Simulation summary

HSE06 ΔSCF on r2SCAN+rVV10 geometries gives a surface Zr atom (bonded to 6 O and H; 1.4 Å below the adsorbate-free surface's top heavy atom) beside intact adsorbed SiHMe3 on pristine (-111) facet of m-ZrO<sub>2</sub> (coverage 0.75 per nm²) (remark: its lab check passed, but had no case like this; at best metastable, as a reacted form is lower; less sure for a transition metal in a compound) a ΔBE(Zr 3d5/2) vs. the substrate peak of 0.00 eV.